{"formula": "beta-Ga₂O₃", "case": "Hᵢ–Sn_Ga, Ga site with CN = 6, q = 0, Cs defect geometry", "xc": "RPBE at r2SCAN's lattice", "⟨d(H–Ga)⟩ over 2 Ga neighbors of the defect H [Å]": 1.700}